Calculated properties

At the PBEsol at r2SCAN's lattice level, a N-for-O substitution paired with a Ga self-interstitial (N_O–Ga_i) in beta-Ga2O3 (charge +2, at a 3-fold site of O and a 4-fold site of Ga, C1 but nearly Cs symmetry) shows a mean distance from N to 2 Ga neighbours (for the defect's N) of 1.832 Å. According to PBE0-D3(BJ)//ωB97X-D3(BJ), the gas-phase dissociative ionization e⁻ + GaEtCl → GaEt + Cl⁺ + 2 e⁻ (remark: not checked against measurements) has a thermochemical threshold energy at 0 K of 16.09 eV.